Relaxed structures from a DFT study of interstitial H near the interface of Si4O5N2 on Si(001)

They can include metastable forms and reference structures, such as a clean host or a free molecule. Learned potentials proposed many of the starting structures, and made any amorphous part.

A periodic cell (H13N44O108Si308, charge -1), relaxed in HSE06:
473
Lattice="11.5491 11.5491 0 -11.5491 11.5491 0 -0.5436 -0.5228 28.8671" pbc="T T T"
O -0.632 7.279 0.154
O -0.636 18.835 0.16
O -8.248 11.317 0.348
O 3.302 11.318 0.35
O -11.157 11.351 0.33
O 0.391 11.352 0.33
Si -1.25 11.416 0.522
Si 10.3 11.419 0.521
Si -2.244 3.83 0.571
O 5.152 6.031 0.616
Si -6.606 11.248 0.633
Si 4.943 11.248 0.638
Si -2.25 15.379 0.575
O 5.148 17.579 0.616
Si 2.196 3.566 0.662
Si -6.976 7.539 0.678
Si 4.576 7.539 0.679
Si 2.194 15.115 0.666
Si -6.368 14.841 0.83
Si 5.181 14.84 0.837
Si -2.07 7.445 0.995
Si 2.276 7.584 1.042
Si -2.075 18.995 1.001
Si 2.275 19.133 1.044
Si -9.704 11.351 1.141
Si 1.844 11.351 1.141
Si -1.984 13.335 1.83
Si 9.566 13.337 1.831
O -5.99 8.075 1.857
O 5.557 8.074 1.863
Si 1.798 5.522 2.045
Si -1.991 9.571 1.973
Si 9.556 9.574 1.973
Si 1.796 17.072 2.047
Si -6.066 13.01 2.136
Si 5.483 13.009 2.141
Si -6.081 16.785 2.054
Si 5.468 16.787 2.055
Si -2.164 5.514 2.224
Si -9.705 13.38 2.242
Si 1.842 13.379 2.244
Si -2.169 17.063 2.228
Si -6.013 9.665 2.301
Si 5.534 9.664 2.305
Si 1.817 9.421 2.398
Si 1.817 20.972 2.398
Si -3.968 13.267 3.269
Si 7.583 13.268 3.27
Si -0.189 1.858 3.423
Si -4.151 5.599 3.421
Si -0.147 5.555 3.437
Si -3.929 9.647 3.399
Si 7.619 9.648 3.4
Si -0.191 13.406 3.424
Si -4.155 17.147 3.426
Si -0.149 17.104 3.438
Si 3.65 5.558 3.523
Si -0.21 9.45 3.529
Si 3.65 17.108 3.524
Si -0.211 21 3.528
Si -7.848 13.271 3.64
Si 3.7 13.271 3.642
Si -7.858 9.564 3.753
Si 3.689 9.564 3.754
Si -4.047 7.604 4.711
Si 7.501 7.604 4.712
Si -4.05 15.193 4.742
Si 7.501 15.196 4.74
Si -0.193 7.492 4.823
Si -0.185 11.445 4.792
Si 11.365 11.446 4.792
Si -3.966 11.48 4.824
Si 7.584 11.481 4.825
Si -0.193 19.042 4.822
Si -0.17 3.701 4.869
Si 3.699 7.511 4.886
Si -7.847 15.23 4.927
Si -0.171 15.249 4.869
Si 3.702 15.231 4.927
Si 3.7 19.06 4.886
Si -7.905 11.446 5.061
Si 3.642 11.447 5.063
Si -2.141 7.527 6.144
Si -2.141 19.076 6.144
Si -2.134 3.696 6.169
Si 1.747 3.68 6.242
Si 1.735 7.528 6.195
Si -5.905 7.551 6.191
Si 5.644 7.551 6.191
Si -5.889 11.423 6.228
Si -2.072 11.44 6.198
Si 5.66 11.423 6.227
Si 9.479 11.441 6.197
Si -5.901 15.215 6.222
Si -2.135 15.244 6.17
Si 1.746 15.227 6.243
Si 5.65 15.221 6.22
Si 1.736 19.078 6.194
Si -9.88 11.431 6.26
Si 1.668 11.431 6.261
Si -2.128 5.624 7.547
Si -2.103 9.475 7.514
Si 1.709 9.47 7.539
Si 9.447 9.475 7.512
Si -2.128 17.172 7.546
Si 1.712 21.019 7.539
Si 1.723 1.778 7.616
Si -5.897 5.623 7.559
Si 1.746 5.623 7.585
Si -5.927 9.478 7.557
Si 5.621 9.478 7.555
Si -5.921 13.312 7.601
Si -2.094 13.337 7.576
Si 1.724 13.326 7.618
Si 5.633 13.316 7.593
Si 9.456 13.338 7.577
Si -5.897 17.169 7.557
Si 1.746 17.171 7.583
Si -0.194 5.628 8.931
Si 3.703 5.626 8.917
Si -7.896 9.491 8.871
Si -4.007 9.485 8.915
Si -0.191 9.482 8.907
Si 3.65 9.49 8.868
Si 7.542 9.486 8.911
Si -7.871 13.301 8.921
Si -4.01 13.302 8.949
Si 3.686 13.304 8.914
Si 7.539 13.306 8.947
Si -0.193 17.175 8.93
Si 3.698 17.176 8.917
Si -0.189 21.031 8.904
Si -0.183 1.776 8.962
Si -4.012 5.628 8.955
Si -0.186 13.323 8.963
Si -4.012 17.173 8.953
Si 3.662 7.589 10.25
Si -0.172 -0.166 10.312
Si -4.023 3.678 10.278
Si -0.171 3.692 10.297
Si -7.887 7.59 10.252
Si -4.012 7.58 10.287
Si -0.175 7.584 10.276
Si 7.534 7.578 10.279
Si -7.889 11.38 10.278
Si -4.019 11.384 10.326
Si -0.176 11.384 10.316
Si 3.668 11.383 10.267
Si 7.529 11.385 10.32
Si -7.863 15.223 10.265
Si -4.022 15.225 10.279
Si -0.172 15.239 10.297
Si 3.688 15.222 10.262
Si -0.172 19.133 10.272
Si -2.108 3.641 11.618
Si 1.773 3.664 11.64
Si -2.083 7.608 11.639
Si 1.751 7.554 11.647
Si -5.967 7.652 11.605
Si 5.585 7.656 11.603
Si -5.946 15.225 11.628
Si -2.107 15.183 11.621
Si 1.774 15.204 11.636
Si 5.602 15.231 11.628
Si -2.084 19.152 11.627
Si -9.781 11.376 11.683
Si -5.986 11.388 11.654
Si -2.09 11.38 11.695
Si 1.777 11.389 11.666
Si 5.565 11.382 11.652
Si 9.46 11.392 11.681
Si 1.749 19.108 11.651
Si -2.063 5.609 12.84
Si -5.995 5.69 12.847
Si 5.539 5.689 12.836
Si -2.062 17.157 12.835
Si 1.74 5.592 12.974
Si 1.824 9.475 13.041
Si -5.977 13.3 13.02
Si 5.564 13.298 13.005
Si 1.763 17.136 12.958
Si -2.102 1.756 13.055
Si -9.745 9.46 13.078
Si -5.936 9.522 13.091
Si -2.097 9.487 13.1
Si 5.621 9.519 13.103
Si 9.45 9.491 13.072
Si -9.8 13.302 13.053
Si -2.101 13.3 13.064
Si 1.747 13.3 13.06
Si -4.02 5.744 14.044
Si -4.031 17.31 14.025
Si -0.207 16.986 14.243
Si -0.23 5.427 14.267
Si 3.696 5.671 14.295
Si 3.704 17.218 14.296
Si -0.176 1.722 14.435
Si -0.1 9.423 14.371
Si -4.063 13.252 14.393
Si 7.474 13.255 14.366
Si -7.873 13.36 14.43
Si 3.677 13.361 14.428
Si -0.151 20.97 14.395
Si -7.831 9.452 14.517
Si 3.716 9.455 14.51
Si -4.026 9.583 14.511
Si 7.556 9.619 14.508
Si -0.18 13.244 14.452
Si -4.214 3.828 15.273
Si -4.219 15.399 15.276
Si -0.084 7.368 15.498
Si -0.114 18.91 15.522
Si -3.987 7.496 15.585
Si -4.009 19.081 15.566
Si 3.6 3.812 15.733
Si 3.616 15.359 15.737
Si -0.303 3.614 15.845
Si -11.739 11.322 15.796
Si -0.182 11.293 15.82
Si -7.813 11.445 15.808
Si 3.729 11.444 15.802
Si -0.264 15.163 15.828
Si -7.785 7.461 15.86
Si 3.75 7.466 15.857
Si -3.926 11.494 16.061
Si 7.61 11.527 16.051
H -1.977 9.325 16.452
Si -1.982 7.827 16.716
Si -2.484 15.407 16.742
Si -2.521 3.834 16.791
Si -5.931 15.992 16.779
Si 5.636 15.985 16.78
Si -2.058 18.623 16.761
Si -5.738 6.785 16.947
Si 5.794 6.793 16.93
Si 1.705 6.88 16.913
Si 1.708 18.425 16.908
Si 1.682 4.375 17.04
Si -9.805 11.741 17.004
Si 1.749 11.748 17.016
H -9.821 13.24 16.992
H 1.742 13.247 17.009
Si 1.707 15.921 17.05
Si -5.974 11.513 17.314
Si 5.558 11.495 17.309
N -2.353 5.33 17.441
N -2.258 16.974 17.411
Si -1.863 11.482 17.515
Si 9.667 11.517 17.461
O 8.224 14.148 17.681
O -3.258 14.306 17.764
O 1.403 7.854 18.21
O -6.198 10.13 18.226
O 5.329 10.105 18.209
O 1.397 19.383 18.215
O -5.515 15.501 18.326
O 6.032 15.467 18.319
N -1.793 7.724 18.432
O 9.463 10.234 18.438
N -5.914 12.904 18.424
N 5.611 12.869 18.43
N -1.796 19.186 18.398
O -1.311 1.106 18.529
O 1.982 3.709 18.521
O -5.287 7.013 18.51
O 6.302 6.978 18.487
O -1.283 12.689 18.524
O 1.983 15.273 18.543
O -2.099 10.338 18.644
Si -4.657 14.149 18.593
Si 6.873 14.103 18.575
Si -1.889 6.047 18.824
Si -1.856 17.565 18.943
Si -9.715 11.515 19.341
O -0.439 5.543 19.415
Si 1.832 11.508 19.354
Si -2.168 20.494 19.404
Si -2.183 8.975 19.506
O -0.427 17.01 19.464
O -8.137 8.686 19.57
O 3.405 8.677 19.59
Si 4.412 9.946 19.562
Si -7.135 9.964 19.562
N 3.541 11.446 19.633
N -8.004 11.469 19.611
Si 1.796 8.386 19.677
Si 1.809 19.932 19.67
Si -7.026 12.893 19.785
Si 4.522 12.865 19.798
N 1.034 1.5 19.932
Si -4.418 7.084 19.882
N 1.046 13.054 19.945
Si -4.41 18.625 19.872
Si -0.688 1.321 20.028
Si 1.9 3.06 20.005
N 7.798 8.679 20.011
N -10.367 10 20.027
N 1.163 10.001 20.038
Si -0.679 12.883 20.035
Si 1.921 14.601 20.021
N -3.051 6.004 20.1
N -3.781 8.695 20.056
O -4.154 13.867 20.096
O 7.385 13.855 20.084
N -3.065 17.49 20.126
N -8.09 14.094 20.564
N 3.477 14.08 20.574
O 1.347 7.129 20.672
O 1.351 18.668 20.669
O -1.174 20.582 20.737
Si 0.41 5.741 20.77
O -1.192 9.051 20.842
O -6.17 9.741 20.837
O 5.41 9.715 20.811
O 7.553 11.255 20.836
Si 0.443 17.269 20.811
O -1.41 2.486 20.897
O 1.289 4.324 20.924
H -5.417 6.838 20.928
H 6.139 6.85 20.919
O -4.018 11.262 20.872
O 10.615 11.544 20.908
O -0.917 11.572 20.94
O -1.408 14.052 20.902
O 1.324 15.863 20.962
Si -4.57 9.761 21.107
Si 7.011 9.751 21.072
Si -0.096 10.211 21.196
Si 7.034 12.748 21.229
Si -4.523 12.759 21.241
Si -0.096 21.743 21.161
N -6.203 12.746 21.336
N 5.355 12.712 21.345
Si -2.536 5.685 21.686
Si -2.533 17.212 21.73
N -0.806 5.9 22.014
N -0.798 17.444 22.03
H -8.67 12.091 22.081
H 2.887 12.086 22.101
Si -7.693 13.183 22.063
Si 3.872 13.17 22.076
O -2.909 4.186 22.181
O -2.903 15.721 22.225
Si -2.309 2.696 22.25
Si -2.3 14.229 22.265
O 7.97 13.243 22.447
O -3.582 13.246 22.46
O -3.46 6.695 22.566
O -4.279 9.275 22.638
O 7.304 9.266 22.603
O -3.462 18.245 22.564
O -10.998 10.355 22.653
O 0.572 10.384 22.676
Si -4.338 7.808 23.32
Si 7.217 7.818 23.319
O -5.923 7.411 23.38
O 5.631 7.433 23.377
O -1.412 2.459 23.569
O -7.609 13.601 23.641
O 3.954 13.6 23.65
O -1.393 13.981 23.572
H 1.317 4.83 23.683
Si -0.603 6.175 23.702
H 1.278 16.324 23.718
Si -0.595 17.724 23.72
O -0.762 7.757 24.076
Si -10.547 10.889 24.142
O -0.759 19.305 24.085
Si 1.014 10.894 24.171
H -4.484 4.389 24.34
N 0.841 5.468 24.304
H -4.471 15.932 24.346
N 0.849 17.017 24.314
O -8.325 8.083 24.35
O 3.226 8.086 24.353
O -9.049 11.499 24.363
O 2.514 11.499 24.385
O -1.906 5.547 24.456
O -1.909 17.099 24.457
O 0.029 0.546 24.584
O 0.048 12.097 24.636
Si -6.845 7.507 24.702
Si 4.707 7.515 24.701
Si -1.074 1.666 24.928
N -3.734 7.749 24.925
Si -7.971 12.595 24.907
Si 3.587 12.601 24.919
Si -1.069 13.21 24.949
N -3.73 19.305 24.924
N 0.88 9.484 25.131
N 0.879 21.039 25.122
N -4.44 4.954 25.176
N -4.437 16.507 25.175
Si -3.169 6.094 25.31
Si -0.643 8.754 25.349
Si -3.169 17.649 25.315
O -6.945 6.027 25.393
O 4.611 6.031 25.384
O -6.647 11.813 25.42
O 4.912 11.823 25.433
Si -0.642 20.31 25.356
Si -9.358 8.499 25.548
O -1.765 9.906 25.468
O 9.784 9.91 25.467
Si 2.191 8.492 25.555
O -2.34 12.461 25.618
O 9.21 12.465 25.61
N -6.182 8.619 25.836
N 5.371 8.623 25.838
O -0.533 2.757 25.981
Si 1.337 5.542 25.953
Si -4.5 8.832 26.041
Si 7.051 8.837 26.045
N -4.285 10.554 26.042
N 7.268 10.558 26.046
O -0.552 14.323 25.989
Si 1.341 17.098 25.966
O -8.505 13.508 26.132
O 3.044 13.515 26.137
Si -5.809 5.148 26.179
O 1.809 7.065 26.222
Si -5.809 16.698 26.175
O 1.803 18.624 26.221
Si -2.654 11.012 26.266
Si 8.898 11.019 26.265
O 2.47 4.468 26.383
O 2.472 16.023 26.398
O -0.653 7.905 26.72
O -8.6 9.369 26.665
O 2.951 9.361 26.673
Si -5.635 11.466 26.656
Si 5.92 11.469 26.668
O -0.653 19.464 26.728
N -6.452 15.231 26.803
N 5.098 15.23 26.811
N -2.679 6.165 26.935
N -2.677 17.721 26.938
N -0.007 5.242 26.995
Si -8.148 14.845 27.011
Si 3.403 14.848 27.021
N -0.004 16.8 27.005
Si -7.106 9.098 27.187
Si 4.446 9.098 27.191
Si -0.403 3.604 27.342
O -5.091 12.847 27.305
O 6.467 12.848 27.32
O -5.247 6.029 27.432
Si -1.09 6.505 27.417
Si -0.405 15.162 27.353
O -5.246 17.579 27.428
Si -1.089 18.062 27.424
O -4.101 8.381 27.556
O 7.449 8.382 27.558
Si -3.915 6.799 27.944
N -6.464 10.539 27.889
N 5.087 10.539 27.894
O -2.331 11.014 27.859
O 9.223 11.022 27.858
Si -5.483 14.301 27.936
Si 6.067 14.303 27.945
Si -3.916 18.349 27.946
O 0.707 2.845 28.223
O -7.185 7.898 28.248
O 0.708 14.395 28.223
O -1.681 3.574 28.298
O 4.376 7.898 28.252
O -1.675 15.141 28.317
O -4.13 3.427 28.514
O -4.126 14.968 28.502
H 1.216 7.289 28.55
H 1.214 18.837 28.553
N -8.366 14.549 28.728
N 3.182 14.548 28.736
